Computed values

r²SCAN gives the (100) surface plane of Ba8CdZn15O24 (space group Fmm2, #42) a γ_surf of 0.81 J m-2.

r²SCAN predicts that the (100) surface plane of Y6Co2Hg (space group Immm, #71) has a γ_surf of 1.07 J m-2.

r²SCAN+rVV10 predicts that the (10-3) surface of Bi3SbSe6 (space group P21/m) has a γ_surf of 0.28 J m-2.

r²SCAN gives the (02-21) surface plane of Sr3Mg8Mn(PO4)8 (space group P-3, #147) a γ_surf of 0.58 J m-2.

r²SCAN gives the (10-11) surface of Ti3GeN2 (space group P63/mmc) a γ_surf of 1.74 J m-2.

r²SCAN predicts that the (221) surface of Ti3InC4 (space group Pm-3m) has a γ_surf of 0.98 J m-2.

r²SCAN predicts that the (010) surface of ScHf2Sb (space group Cmcm) has a γ_surf of 0.93 J m-2.

PBEsol gives the (01-12) surface of VCrGeC (space group P-3m1) (no spin) a γ_surf of 2.11 J m-2.

r²SCAN gives the (211) surface plane of L21 Pd2TiIn a γ_surf of 1.59 J m-2.

r²SCAN+rVV10 gives the (001) surface of TiSe3 (space group P21/m) a γ_surf of 0.18 J m-2.

r²SCAN predicts that the (102) surface plane of lithium aluminum disulfide (space group I-42d, #122) has a γ_surf of 0.75 J m-2.

r²SCAN predicts that the (01-12) surface of BaHgO2 (space group R-3m) has a γ_surf of 0.30 J m-2.

r²SCAN+rVV10 gives the (001) surface plane of TiTeSe (space group P21/m, #11) a γ_surf of 0.17 J m-2.

r²SCAN predicts that the (011) surface plane of InAlO2 (space group Pbca, #61) (different surface termination) has a γ_surf of 0.69 J m-2.

r²SCAN gives the (211) surface plane of lithium monosilicide (space group I41/a, #88) a γ_surf of 0.75 J m-2.

r²SCAN gives the (331) surface plane of Zn8Te7S (space group F-43m, #216) a γ_surf of 0.42 J m-2.